With MACE-MPA-0 (machine-learned potential), we obtain for As substituting for Se in MgZnSSe (Pmm2) (1 in 8) a substitution energy of 1.93 eV.
With PBEsol, we obtain for ordered InP0.6As0.4 (R3m, No. 160) a volume of 26.4 Å³ per atom.
With PBEsol, we obtain for a neutral vacancy on the lanthanum sublattice in ThCr2Si2-type Co2LaP2 (I4/mmm, No. 139) (supercell size: 25 atoms) (remark: doubtful: the result may have an error that comes from the set-up or the analysis) a mean outward shift of the defect site's first shell of neighbours of -0.015 Å.
With PBE, we obtain for a (11-20) slab of Ga2InAs3 (P3m1, No. 156) (film thickness 6.3 Å) a surface energy of 0.52 J/m².
Calculations on MgCa3O4 (Pm-3m, No. 221) with rigid-ion Morse (force field) yield a volume of 12.9 Å³ per atom.
Calculations on sulfur-site phosphorus in orthorhombic silicon(IV) sulfide (Ibam, No. 72) (on 1 of 24 sublattice sites) with PBE+D3(BJ) yield a net spin moment of the cell of 1.001 μB and a largest spin moment on one atom of 0.313 μB.
With PBEsol, we obtain for a (110) slab of ordered Hf0.5Zr0.5N (P4/mmm, No. 123) (film thickness 6.8 Å) a mean distance to the nearest neighbour of 2.199 Å, a distance between the film's outermost nuclei of 4.753 Å and a shortest distance between two atoms of 2.119 Å.
With HSE03, we obtain for a (010) slab of ordered Sn0.5Ge0.5S (Cm, No. 8) (film thickness 7.9 Å) a calculated band gap of 1.42 eV.